First-principles data

1. the gas-phase dissociative electron attachment e⁻ + CoCl2(OH2) → CoCl(OH2) + Cl⁻: r2SCAN-D4//ωB97X-D3(BJ) (remark: not checked against measurements) thermochemical threshold at 0 K 0.21 eV